Computed values

r2SCAN gives Sr2CuO2ClBr in I4mm an electronic density of states near the Fermi level (within about 0.4 eV) of 0.126 states/eV per atom.

PBEsol predicts that La4 P3 Sb1 in Pmmm has an electronic density of states near the Fermi level (within about 0.4 eV) of 0.200 states/eV per atom.

HSE06 predicts that alpha-MoB2 in P6/mmm has an electronic density of states near the Fermi level (within about 0.4 eV) of 0.381 states/eV per atom.

HSE06 predicts that Sc2ZnAl3 in P63/mmc has an electronic density of states near the Fermi level (within about 0.4 eV) of 0.548 states/eV per atom.

r²SCAN+rVV10 gives Hf substituting for Sc in LaScNi4 in F-43m (1 in 4) an electronic density of states near the Fermi level (within about 0.4 eV) of 0.649 states/eV per atom.

PBEsol predicts that Mg$_{2}$AuIn intermetallic in P4/mmm has an electronic density of states near the Fermi level (within about 0.4 eV) of 0.349 states/eV per atom.

r2SCAN gives the tantalum ruthenium cobalt silicide Ta$_{2}$RuCoSi$_{2}$ in R$\bar{3}$m an electronic density of states near the Fermi level (within about 0.4 eV) of 0.650 states/eV per atom.

PBEsol gives a substitutional W impurity at the Ti site (WTi) (4-fold site) in titanium silicide Ti$_{3}$Si$_{2}$ in P4/mbm (1 of 18 replaced) an electronic density of states near the Fermi level (within about 0.4 eV) of 0.700 states/eV per atom.